{"compound": "FrRbSe2S2", "space_group": "C2/m, #12", "method": "DFT (PBEsol)", "remark": "doubtful: the cell and its end members may not have kept one structure", "mixing enthalpy with respect to C2/m FrRbSe4 and C2/m FrRbS4 [meV/atom]": 19.35}